Calculated properties

Task: estimate the rev-vdW-DF2 result for NH₂ adsorbed on Rh(111) already carrying 9.9 CO adsorbates per square nanometre (A = 1.01 nm²) (remark: this method missed its lab check on clean surfaces).
Answer: formation energy (against NH3(g) and H2(g)) -0.14 eV and change in adsorption energy from the clean surface (positive if weaker) 0.34 eV

Q: What does rev-vdW-DF2 give for CHOH adsorbed on Ir(211) precovered with 1.6 (MeCp) per nm² (1.82 nm² cell) (remark: this method missed its lab check on clean surfaces)?
A: The formation energy (against CH4(g), H2O(g) and H2(g)) is 0.43 eV.